DFT results

Within r2SCAN, with independent particles, monoclinic Fe8Al2Si (space group C2/m, no. 12) is found to have a k_film(193 nm) of 1.71, a refractive index n of the film at 193 nm of 1.98 and a film thickness required to reach an optical density of 3 at 193 nm of 62 nm. hexagonal BaPtBi (space group P-6m2, no. 187) was studied in GGA-PBEsol, where its calculated bandgap energy equals 0.00 eV.